Calculated properties

r²SCAN run on N5 Ta1 Y2 Zn2 (Cm) finished: crystallographic density D_x = 6.98 g/cm^3, ΔE vs. competing phases = 67 meV/atom, cohesive energy (E_coh) = 5.44 eV/atom, electronic density of states at the Fermi level N(E_F) = 0.09 per eV per atom
r²SCAN run on Al4 Pt7 Y1 (Immm), non-spin-polarized finished: crystallographic density D_x = 14.09 g/cm^3, cohesive energy (E_coh) = 5.94 eV/atom, electronic density of states at the Fermi level N(E_F) = 0.323 per eV per atom
r²SCAN run on Au2ScRuO6 (P-1) finished: formation energy = -1.34 eV/atom
r²SCAN run on SrO (Pm-3m), (221) surface finished: valence band maximum below the vacuum level = 2.70 eV
r²SCAN run on O15 Sr4 Tc5(011̄2) (R3̄m) finished: WF = 3.80 eV
vdW-DF3-opt2 run on AgSbTeS (C2/m) finished: crystallographic density D_x = 5.89 g/cm^3
PET-MAD, harmonic, on a structure that the potential relaxed and DFT didn't run on GaGeBi2 (Pm) finished: minimum optical mode frequency at Γ from a machine-learning force field (MLFF, imaginary modes negative) = 3 cm⁻¹, highest Γ-point phonon frequency without LO-TO splitting (machine-learning potential) = 293 cm⁻¹, phonon ω_min over cell-doubling q (ML potential, < 0 if imaginary) = -6 cm⁻¹, largest imaginary phonon frequency from a machine-learning potential (given as negative, 0 if none) = -6 cm⁻¹, maximum phonon frequency (machine-learning potential) = 293 cm⁻¹
r²SCAN+rVV10 run on C1 Co1 (R3̄m) finished: formation energy = 0.20 eV/atom
r²SCAN run on Ca1 Fe1 O6 Ru1 Sr1 (P2₁) finished: max. atomic moment = 3.55 μB, J_s = 0.00 T, absolute spin polarisation at the Fermi level = 0.00 %, energy change from FM to the most stable non-FM ordering = -24.8 meV per magnetic atom
r²SCAN run on B2 Ru1 Zr1 (Pnma) finished: modulus of rigidity = 136.1 GPa, modulus of elasticity = 344 GPa
r²SCAN run on Ir1 O5 Y2 (P1̄) finished: V/N = 13.0 A^3/atom
r²SCAN+U run on Al1 Mn1 O5 Zr1 (P1̄) (remark: the magnetic order is undecided) finished: max. atomic moment = 3.34 μB, J_s = 0.26 T, energy change from FM to the most stable non-FM ordering = -2 meV per magnetic atom
r²SCAN+rVV10 run on Na1 O6 P1 Sc2 (P2₁/c), non-spin-polarized finished: formation energy = -3.21 eV/atom
HSE run on VPS3 (C2/m) finished: theoretical minimum direct band gap = 3.17 eV
r²SCAN run on Sr3CuNbN4 (P21/c), no spin finished: V/N = 17.7 A^3/atom
LDA run on Bi3 Co1 Rh1(010) (Cmmm) finished: WF = 4.25 eV
r²SCAN+rVV10 run on F8 Ru1 Zr1 (P1̄), non-spin-polarized finished: V/N = 12.8 A^3/atom
r²SCAN run on Au1 Hf1 Na1 O3 (Pmma) finished: crystallographic density D_x = 8.33 g/cm^3, ΔE vs. competing phases = 283 meV/atom, cohesive energy (E_coh) = 5.37 eV/atom
r²SCAN run on Al2 B1 (C2/m) finished: magnetization M = 0.00 Bohr magnetons per atom
r²SCAN run on Al2 Nb1 O5 (P2₁/c) finished: max. atomic moment = 0.43 μB, J_s = 0.00 T, energy change from FM to the most stable non-FM ordering = -15 meV per magnetic atom
r²SCAN run on B2 O7 Ti2 (C2/m) finished: formation energy = -2.88 eV/atom
r²SCAN run on Au2 Si1 Ti1 (P2₁/m) finished: theoretical electronic band gap = 0.00 eV
r²SCAN+rVV10 run on Cu2MgSiTe4 (I-4) finished: V/N = 27.4 A^3/atom
r²SCAN+rVV10 run on N2 O7 Ru1 (P2₁/c) finished: theoretical minimum direct band gap = 0.60 eV
r²SCAN+U run on Ni1 O3 Pb1 (R3c) finished: magnetization M = 0.00 Bohr magnetons per atom
r²SCAN+rVV10 run on Mg1 Sn1 Te4 Tl2 (P4/nbm) finished: formation energy = -0.50 eV/atom
r²SCAN run on Ti11S2 (C2/m) finished: formation energy = -0.52 eV/atom
r²SCAN run on Mn2 O6 Ti1 (Pmn2₁) finished: crystallographic density D_x = 4.66 g/cm^3, ΔE vs. competing phases = 39 meV/atom, cohesive energy (E_coh) = 5.54 eV/atom
PBEsol+DMFT at 600 K with a fixed double counting, paramagnetic run on C1 Cr6 Ga3 N2 (Cmcm) finished: gap in the paramagnetic DMFT spectral function = 0.0 eV, equal-time local moment from DMFT = 2.79 μB, DMFT persistent local moment = 2.11 μB
r²SCAN run on B2 N2 Nb5 (Cmmm) finished: crystallographic density D_x = 7.84 g/cm^3, ΔE vs. competing phases = 108 meV/atom, cohesive energy (E_coh) = 6.93 eV/atom, electronic density of states at the Fermi level N(E_F) = 0.40 per eV per atom
HSE run on Al4 La6 Ni1 O18 Si1 (I4/mmm) finished: max. atomic moment = 1.70 μB, J_s = 0.00 T, energy change from FM to the most stable non-FM ordering = -5 meV per magnetic atom
r²SCANh run on Ge1 Na2 Sr1 (Fm3̄m) finished: magnetization M = 0.00 Bohr magnetons per atom